DFT results

vdW-DF2 gives atomic N adsorbed on Ru(0001), with a full layer of H in fcc hollows (coverage 0.99 per nm², reacted: NH (with H from the surface, on Ru)) (remark: not checked against measurements; other products may be lower) an adsorption energy of the reacted state relative to the gas-phase molecule (negative if exothermic) of -5.31 eV.

PBE0-D3(BJ) gives the gas-phase reaction ZrCl3(NEt2) → ZrCl3 + NEt2 (remark: not checked against measurements) a BDE at 298 K of 365.8 kJ mol⁻¹ and an entropy change of the reaction at 298 K and 1 bar of 180 J/(mol K).